Simulation summary

| formula | space group | case | method | remark | surface energy [J m⁻²] |
|---|---|---|---|---|---|
| SiCH4Br | Pbca | (010) surface | DFT-r2SCAN | - | 0.0 |
| rhombohedral MnNi₃ScZr (101̄7) surface | R3m | - | DFT-r2SCAN | - | 2.1 |
| Sr2IrTaO6 | C2/m | (11-1) surface | DFT-r2SCAN | may be polar | 1.5 |
| tetragonal Ag₃Hg₂In₃Te₈ (110) surface | P4̄ | - | DFT-r2SCAN | - | 0.2 |